First-principles data

CuGaSeS (I212121)
functional: Boltzmann equation in the hybrid HSE06
ratio of coherences' conductivity κC to total lattice thermal conductivity at room temperature (Boltzmann equation, HSE06): 2.08 %
ratio of the largest to the smallest principal lattice thermal conductivity at room temperature calculated with the HSE06 hybrid functional: 1.08
phonon thermal conductivity κph at room temperature in the direction of poorest heat conduction, calculated with HSE06: 6.32 W/m-K
average frequency-normalised phonon broadening at room temperature at the HSE06 level: 2.9 %
average κL at room temperature (HSE06, BTE): 6.60 W/m-K

Ba2La2Se5 (Cmce)
functional: DD-r2SCANH with spin-orbit coupling
computed energy band gap: 2.5 eV

Mg4Te3Se (P-4m2), temperature: 300, mass of: Mg, mass: 112.4
functional: Boltzmann equation in r2SCAN+rVV10, with Mg's mass set to 112.4
κl,avg (300 K, BTE, r2SCAN, mass of one element modified): 6.38 W/m-K
phonon thermal conductivity κph in the highest-κ direction at room temperature, from the Boltzmann equation with r2SCAN and a modified mass for one element: 6.69 W/m-K
smallest principal component of the lattice thermal conductivity tensor at room temperature from the Boltzmann transport equation with r²SCAN and a modified mass for one element: 5.74 W/m-K
lattice thermal conductivity anisotropy κ_max/κ_min at room temperature with one element's mass changed (BTE, r2SCAN): 1.17
mean phonon thermal conductivity of the isotopically pure crystal at room temperature from the Boltzmann transport equation in r2SCAN, with the mass of one element altered: 6.60 W/m-K
r²SCAN BTE mode-averaged phonon linewidth normalized by frequency at room temperature with mass substitution on one element: 1.30 %

Mg5SeS4 (I4/m, No. 87)
functional: r2SCAN+rVV10
net magnetic moment μ: 0.0 μB/atom

Ra2Si (Pnma, No. 62)
functional: hybrid DFT (HSE06)
ΔEf: -0.2 eV per atom

MgSc2Si2 (P4/mbm, No. 127)
functional: DFT (r2SCAN)
compression modulus: 91 GPa

(0 0 1)-oriented tetragonal MoSi2 surface
functional: DFT (r2SCAN)
surface formation energy: 2.5 J/m^2

SnKAs (P63mc, No. 186), carriers: holes, per-atom: 0.1
functional: DFT (r2SCAN)
r2SCAN-calculated critical temperature for superconductivity at a hole doping level of 0.1 per atom: 1.2 K
Tc (anisotropic, r2SCAN, 0.1 holes/atom): 1.3 K
e-ph coupling parameter for 0.1 doped holes per atom using the r²SCAN functional: 0.52
logarithmic average phonon frequency ω_log at 0.1 holes per atom in r2SCAN: 8.1 meV

CdHo4 (I4/mmm, No. 139)
functional: vdW-DF-cx
volumetric mass density: 9.38 g/cc
energy above the lowest-energy combination of other phases: 23 meV/atom
density of states at the Fermi level: 1.42 per eV per atom

ZrTa3B4 (Pmm2)
functional: DFT (r2SCAN)
volumetric mass density: 11.96 g/cc
energy above the lowest-energy combination of other phases: 25 meV/atom
atomisation energy per atom: 7.63 eV per atom
density of states at the Fermi level: 0.22 per eV per atom

GaMgCsF6 (Imma, No. 74)
functional: r2SCAN+rVV10
modulus of elasticity in shear: 39 GPa
Young's modulus: 98 GPa

GeSiS4 (I-4), (001) surface
functional: r2SCAN+rVV10
surface formation energy: 0.7 J/m^2

(2 1 3)-oriented SnZnLi2Te4 surface (I-42m, No. 121)
functional: DFT (r2SCAN)
surface formation energy: 0.4 J/m^2

GaInZnTeS3 (P2/m, No. 10)
functional: r2SCAN+rVV10
ΔEf: -0.7 eV per atom

(0 1 3)-oriented CsSbTeO6 surface (Imma, No. 74)
functional: DFT (r2SCAN)
remark: may be polar
surface formation energy: 1.2 J/m^2

V2Si2O7 (Fd-3m, No. 227)
functional: hybrid DFT (HSE06)
remark: the magnetic order is undecided
maximum on-site magnetic moment: 1.57 Bohr magnetons
magnetic polarization J: 0.50 T
energetic preference for ferromagnetism over the lowest-lying alternative ordering: 0.0 meV per magnetic atom